## a-InGaZnO$_4$ (low density, 5.24 g/cc), O atom (bonded to 2 In and 1 Zn; 3.99 Å from the defect) at an O vacancy holding two H (charge 0; as two H on metals; the missing O was bonded to 2 Ga and 1 Zn; nearest metals Ga at 1.7 Å, Ga at 1.9 Å, Zn at 3.4 Å, In at 3.9 Å and Ga at 4.1 Å)
r2SCAN results
remark: not checked against measurements; a learned potential made the glass; with the core hole its sign may differ
initial-state O 1s binding-energy shift (relative to its element's mean in the defect-free film): -0.21 eV
initial-state O 1s binding-energy shift (relative to the same atom without the defect): 0.01 eV